Calculated properties

Task: estimate the MACE-MPA-0 (machine-learned potential) result for ordered RuNiGe0.5Si0.5 (P4mm).
Answer: elastic constant C44 75.00 GPa and Poisson's ratio (Hill average) 0.380